r²SCAN+rVV10 run on NbMoMn4AlSn in P4/mmm, No. 123, (110) surface finished: surface energy per unit area = 1.99 J/m2
DFT-PBEsol run on vanadium chromium cobalt silicide (VCrCo2Si2) in P21/m, No. 11, (112) surface finished: surface energy per unit area = 2.65 J/m2
DFT-r2SCAN run on Be2O(NO3)2 in Pa-3, No. 205, (100) surface finished: surface energy per unit area = 0.12 J/m2
DFT-r2SCAN run on GeF4 in I-43m, (310) surface finished: surface energy per unit area = 0.08 J/m2
r²SCAN+rVV10 run on AgCu2AsS4 in I-42m, No. 121, (213) surface (remark: may be polar) finished: surface energy per unit area = 0.54 J/m2
DFT-r2SCAN run on yttrium bismuth oxide (YBiO4) in P2/c, No. 13, (111) surface finished: surface energy per unit area = 1.01 J/m2
DFT-r2SCAN run on ZnGa6PbAs8 in F-43m, (331) surface finished: surface energy per unit area = 0.76 J/m2
DFT-r2SCAN run on Fe2Co4NiBe in P4/mmm, (001) surface finished: surface energy per unit area = 2.63 J/m2
r²SCAN+rVV10 run on Cu2ZnFeAl3Te8 in P-421m, No. 113, (114) surface (remark: may be polar) finished: surface energy per unit area = 0.56 J/m2
DFT-r2SCAN run on ZrTi3Cr2Mn6 in P3m1, (01-13) surface finished: surface energy per unit area = 2.12 J/m2
DFT-r2SCAN run on intermetallic HfTaFe6 in P-6m2, No. 187, (10-11) surface finished: surface energy per unit area = 2.63 J/m2
DFT-r2SCAN run on W4Al in I4/m, (100) surface finished: surface energy per unit area = 3.31 J/m2
r²SCAN+rVV10 run on CuFe2HfC2O4F12 in C2/c, No. 15, (110) surface (remark: may be polar) finished: surface energy per unit area = 0.47 J/m2
DFT-r2SCAN run on vanadium cobalt nickel silicide (V3CoNi2Si3) in Amm2, No. 38, (140) surface finished: surface energy per unit area = 2.49 J/m2
DFT-r2SCAN run on CuMg2GaS4 in I-4, (112) surface finished: surface energy per unit area = 0.72 J/m2
DFT-r2SCAN run on bismuth uranium oxide (Bi2UO6) in P21/c, No. 14, (101) surface finished: surface energy per unit area = 0.72 J/m2
r²SCAN+rVV10 run on barium calcium gold arsenide (BaCaAu2As2) in Pnnm, No. 58, (001) surface finished: surface energy per unit area = 0.83 J/m2
DFT-r2SCAN run on antiperovskite Mn3CuN, (111) surface finished: surface energy per unit area = 1.93 J/m2
DFT-r2SCAN run on TaNb8Ge in R-3m, (11-20) surface finished: surface energy per unit area = 2.18 J/m2
DFT-r2SCAN run on barium iron ruthenium arsenide (Ba5Fe8Ru2As10) in I4/m, No. 87, (001) surface finished: surface energy per unit area = 0.98 J/m2
DFT-r2SCAN run on Tm4B3C4 in P-1, No. 2, (11-1) surface finished: surface energy per unit area = 1.29 J/m2
DFT-r2SCAN run on manganese chromium vanadium telluride (MnCr2VTe6) in R-3, No. 148, (2-1-13) surface finished: surface energy per unit area = 0.42 J/m2
DFT-r2SCAN run on AlPO4 in P-43m, No. 215, (221) surface finished: surface energy per unit area = 1.14 J/m2
r²SCAN+rVV10 run on bismuth tin selenide (Bi2Sn3Se3) in Pm-3m, No. 221, (310) surface finished: surface energy per unit area = 0.39 J/m2